First-principles data

Compound & System & Theory & Remark & Threshold displacement energy (for any lasting damage) [eV] & Threshold displacement energy (for a Frenkel pair, not necessarily of the struck atom) [eV] \\
\hline
disilicon dinitride oxide & nitrogen recoil atom, 200-atom sinoite supercell with a > b > c at 0 K, struck atom 3-fold coordinated by Si, momentum along [-0.82 0.89 1], at 38° to the direction of a bonded atom, initial line of flight passing 1.0 Å from the O atom 2.5 Å ahead & r²SCAN molecular dynamics & this method missed its lab check in oxides & 19.7 & 19.7 \\